formula & space group & case & theory & remark & result \\
\hline
Zn0.1875Cd0.8125Se/Zn0.125Cd0.1875Mg0.6875Se on InP(001) & - & - & HSE06 with spin–orbit coupling & - & CBO (Zn$_{0.125}$Cd$_{0.1875}$Mg$_{0.6875}$Se relative to Zn$_{0.1875}$Cd$_{0.8125}$Se) 0.830 eV; VBO (Zn$_{0.1875}$Cd$_{0.8125}$Se relative to Zn$_{0.125}$Cd$_{0.1875}$Mg$_{0.6875}$Se) 0.565 eV; calculated band gap E$_{g}$ of Zn$_{0.1875}$Cd$_{0.8125}$Se 1.46 eV; calculated band gap E$_{g}$ of Zn$_{0.125}$Cd$_{0.1875}$Mg$_{0.6875}$Se 2.85 eV \\
CaF$_{2}$(111) (Fm$\bar{3}$m)/MnPS$_{3}$(001) (C2/m) heterointerface & - & - & r2SCAN+rVV10 with HSE06 band edges & - & VBO (CaF$_{2}$ relative to MnPS$_{3}$) -2.70 eV; CBO (CaF$_{2}$ relative to MnPS$_{3}$) 3.80 eV \\
BaSnO$_{3}$(100) (Pm$\bar{3}$m) with a Cu(100) (Fm$\bar{3}$m) overlayer & - & - & r2SCAN+rVV10 with HSE06 band edges & this method failed a lab check: a barrier's change between two metals on one substrate & n-type SBH -0.412 eV; p-type SBH 3.00 eV \\
InAlN2 & Pna21 & (100) surface & DFT-r2SCAN & - & ionization energy 5.4 eV \\
LiF(100) (Fm$\bar{3}$m)/BeAl$_{2}$O$_{4}$(100) (Pnma) interface & - & - & r2SCAN+rVV10 & - & work of separation 1.40 J m⁻²; shortest nearest-neighbour distance across the interface 1.77 angstrom; interface dipole (ID) -1.30 eV \\
P63/mmc Co(10-10) on R-3c InF3(10-14), fit 2 & - & - & r2SCAN+rVV10 & - & shortest nearest-neighbour distance across the interface 1.94 angstrom; interface dipole (ID) -2.75 eV \\
Si-terminated Ti$_{3}$SiC$_{2}$(0001) covered by W(110) & - & - & r2SCAN+rVV10 & - & work of separation 4.77 J m⁻²; work of adhesion (capped at twice the metal surface energy) 4.77 J m⁻²; contact angle θ 77.3 deg; interfacial distance 2.04 angstrom \\
cubic Ti$_{3}$TaN & Pm$\bar{3}$m & - & DFT-r2SCAN & - & heat of formation -0.8 eV atom⁻¹ \\
Li$_{2}$O(111) (Fm$\bar{3}$m)/Zr$_{3}$N$_{4}$(100) (Pnma) heterointerface & - & - & r2SCAN+rVV10 with HSE06 band edges & - & VBO (Li$_{2}$O relative to Zr$_{3}$N$_{4}$) -1.63 eV; CBO (Li$_{2}$O relative to Zr$_{3}$N$_{4}$) 3.09 eV \\
Ta(110) (Im$\bar{3}$m)/ScPt$_{3}$(100) (Pm$\bar{3}$m) interface, fit 2 & - & - & r2SCAN+rVV10 & - & work of separation 6.05 J m⁻²; shortest nearest-neighbour distance across the interface 2.60 angstrom; contact potential -0.383 eV \\
YCu4Ga & Cmmm & - & DFT-r2SCAN & - & energy liberated by reaction with solid Al 0.71 eV per Al atom; mass of Al taken up in step 1 relative to initial sample mass 8.7 % \\
BAs(111)A (F$\bar{4}$3m) with a Pd$_{3}$Sn(111) (Pm$\bar{3}$m) overlayer, fit 3 & - & - & r2SCAN+rVV10 with HSE06 band edges & this method failed a lab check: a barrier's change between two metals on one substrate & n-type SBH 1.25 eV; p-type SBH 0.504 eV \\
Hf$_{3}$Si$_{2}$(100) (P4/mbm)/ZnS(110) (F$\bar{4}$3m) interface & - & - & r2SCAN+rVV10 & this method failed a lab check: work of separation & work of separation 2.29 J m⁻² \\
Al(100) (Fm$\bar{3}$m)/ZrO$_{2}$(110) (P2$_{1}$/c) interface, fit 2 & - & - & r2SCAN+rVV10 & this method failed a lab check: work of separation & work of separation 1.24 J m⁻² \\
MoS$_{2}$(0001) (P6$_{3}$/mmc)/SnS$_{2}$(0001) (P$\bar{3}$m1) heterointerface & - & - & r2SCAN+rVV10 with HSE06 band edges & - & VBO (MoS$_{2}$ relative to SnS$_{2}$) 1.63 eV; CBO (MoS$_{2}$ relative to SnS$_{2}$) 0.789 eV \\
hexagonal Hf$_{6}$NiGaSb & P$\bar{6}$ & - & DFT-r2SCAN & - & shear modulus of elasticity 79 GPa; modulus of elasticity 197 GPa \\
Li$_{3}$Sb(110) (Fm$\bar{3}$m) with a PrPt$_{2}$(110) (Fd$\bar{3}$m) overlayer, fit 2 & - & - & r2SCAN+rVV10 with HSE06 band edges & this method failed a lab check: a barrier's change between two metals on one substrate; 4f levels left out & n-type SBH 0.623 eV; p-type SBH 0.405 eV \\
V$_{3}$Si on CdSe(0001) & - & - & DFT-r2SCAN & - & γ$_{int}$ 0.696 J m⁻² \\
rhombohedral In$_{3}$Hf$_{4}$O$_{12}$ & R3 & - & DFT-r2SCAN & - & ρ 8.86 g/cc; formation energy ΔE$_{cp}$ relative to the most competing phases 126 meV per atom; cohesive energy per atom 6.44 eV atom⁻¹; DOS at E$_{F}$ 0.22 per eV per atom \\
YSi$_{2}$(001) (I4$_{1}$/amd)/NaCl(100) (Fm$\bar{3}$m) interface & - & - & r2SCAN+rVV10 & - & shortest nearest-neighbour distance across the interface 3.03 angstrom; interface dipole (ID) 0.619 eV \\
PtW deposited on a-SiO$_{2}$ & - & - & DFT-r2SCAN & a learned potential made the glass & effective metal work function 4.70 eV; workfunction of the detached gate metal 4.85 eV; unrelaxed work of separation 0.647 J m⁻² \\
tetragonal RaLaFe$_{2}$O$_{5}$ & P4/mmm & - & DFT-HSE06 & - & maximum magnetic moment on an individual atom 3.77 μ_B; μ_0M_s 0.00 T \\
Cu$_{3}$Sn(100) (Pmmn)/LaAlO$_{3}$(0001) (R$\bar{3}$c) interface & - & - & r2SCAN+rVV10 & - & shortest nearest-neighbour distance across the interface 2.29 angstrom; interface dipole (ID) 1.63 eV \\
NaI(100) (Fm$\bar{3}$m)/YNiBi(100) (F$\bar{4}$3m) interface & - & - & r2SCAN+rVV10 & - & work of separation 0.871 J m⁻²; shortest nearest-neighbour distance across the interface 2.77 angstrom; interface dipole (ID) -1.33 eV \\